Formula; System; Functional; Remark; ΔE_seg for the lowest-energy segregation site, bulk IrAl substitutional reference (negative = attractive) [eV]
Sn substituting for Ir at the Σ5 (310)[001] symmetric tilt grain boundary in CsCl-type IrAl; one solute atom per 0.85 nm²; GGA-PBEsol; not checked against measurements; -2.74